- ordered NbOI0.5Br1.5 (space group P1): r2SCAN+rVV10 a-axis length 3.878 Å, unit-cell parameter b 7.171 Å, cell parameter along the c axis 7.352 Å, mass per unit volume 5.077 g/cm3, mean NN distance 2.254 Å
- V3AgCu (space group I4mm): PBEsol compression modulus 175 GPa
- Al3B2NAs4 (space group R3m): HSE06 volume 16.4 Å^3/atom
- TiAg2In (space group Fm-3m): PBEsol intrinsic resistivity at 300 K 27.0 uOhm cm
- SrGaScS4 (space group P4/nbm): MACE-MPA-0 (machine-learned potential) compression modulus 26 GPa
- ordered Si0.3Ge0.7 (space group R3m), +1% isotropic strain within the (0001) plane: GAM volume 23.6 Å^3/atom
- CaHgBr2 (space group R-3m): MS-PBEl (remark: doubtful: it relaxed to a cell whose proportions differ from the given one's by over 8%) volume 52.4 Å^3/atom
- Ag2HgSe4 (space group I4_1/a): HSE06 formation energy from the elements -0.04 eV per atom
- ScPd2Zn3 (space group P6/mmm): PET-MAD-S 1.6 (machine-learned potential) volume 16.0 Å^3/atom
- ordered CdS0.25Se0.25Te0.5 (space group I-42m): r2SCAN+D3(BJ)-ATM theoretical bandgap energy 0.97 eV
- LaAgNiZn (space group R3m): r2SCAN basal-plane ρλ 11.30 10⁻¹⁶ Ω m², out-of-plane (c-axis) ρλ product 23.88 10⁻¹⁶ Ω m²
- LiInO2 (space group P3m1): PBEsol shear modulus (VRH average) 40.14 GPa, aggregate Young's modulus Y (VRH) 106.8 GPa, elastic stiffness constant C11 211.3 GPa, elastic stiffness constant C12 86.57 GPa, elastic stiffness constant C13 50.31 GPa
- Sr2GaSi3 (space group Pmm2): HSE06 density of states N(E) averaged over approximately EF ± 0.2 eV 0.352 states/eV per atom
- antimony trifluoride (space group Ama2), at 1 GPa: HSE06+D3 (remark: doubtful: two programs disagree under rVV10) volumetric strain -4.655 %
- TaW2Mo (space group Imm2): PBEsol transverse wave speed cT in a polycrystalline solid 2.769 km s⁻¹, θD from the mean sound velocity 365.5 K
- Ge3S2Te (space group P-3m1): PBEsol compression modulus 66 GPa
- Al3PSb2 (space group I-4m2), -1% isotropic strain within the (110) plane: r2SCANh theoretical min. direct gap 1.593 eV
- Li2LuYSe4 (space group P2/m): PBEsol compression modulus 46 GPa
- WV2SiC4 (space group P3m1): HSE06 (remark: without LO-TO splitting) ω_max(Γ) 796 cm⁻¹
- Sc5C3N (space group P63mc): PBEsol shear modulus (VRH average) 33.49 GPa, aggregate Young's modulus Y (VRH) 92.22 GPa, elastic stiffness constant C11 170.7 GPa, elastic stiffness constant C12 118.0 GPa, elastic stiffness constant C13 91.25 GPa, elastic stiffness constant C33 181.2 GPa
- Mo3IrCuAl3 (space group P3m1): PBEsol shear modulus (VRH average) 65.26 GPa, aggregate Young's modulus Y (VRH) 173.8 GPa, elastic stiffness constant C11 277.2 GPa, elastic stiffness constant C12 129.2 GPa, elastic stiffness constant C13 104.3 GPa, elastic stiffness constant C33 319.0 GPa
- MgSiF6 (space group Fm-3m): PBEsol lowest optical-branch frequency at the BZ center (negative for an imaginary mode) -45.55 cm⁻¹, average high-frequency dielectric constant 1.874, n_avg (long-wavelength limit, mean over directions) 1.369, birefringence (ne − no) 0.000
- SnMg3O4 (space group P-4m2): MACE-MPA-0 (machine-learned potential) lowest optical-branch frequency at the BZ center (negative for an imaginary mode) 24.70 cm⁻¹
- ZrAuLi2 (space group Pmm2): MS2 volume 17.9 Å^3/atom
- ordered Cd0.4Mg0.6S0.6Se0.4 (space group Imm2): OFR2 theoretical min. direct gap 1.976 eV
- LaMg (space group Imma): r2SCAN density of states N(E) averaged over approximately EF ± 0.2 eV 0.849 states/eV per atom, average band velocity magnitude at EF 3.678 10⁵ m/s, direction-averaged Drude plasma frequency 3.506 eV, ρ0λ averaged over transport directions 17.92 10⁻¹⁶ Ω m²
- LuGaAl2O6 (space group R3m): r2SCAN+D3(BJ) (remark: without LO-TO splitting) ω_max(Γ) 742 cm⁻¹
- ordered SnS1.25Se0.75 (space group P3m1): r2SCAN+D3(BJ) volume 24.2 Å^3/atom
- Co4Zn (space group I4/m), at 8 GPa: PBEsol net magnetization 1.15 μB per atom
- Ba2HFI2 (space group P-4m2), [110] axis strained uniaxially by -0.8%: PBEsol lowest optical-branch frequency at the BZ center (negative for an imaginary mode) 64.49 cm⁻¹, average high-frequency dielectric constant 4.380, n_avg (long-wavelength limit, mean over directions) 2.093
- Zr2AgAuZn2 (space group P-6m2): SOGGA theoretical bandgap energy 0.00 eV
- NaIn3P2Te2 (space group P-4m2): HISS+SOC volume 30.8 Å^3/atom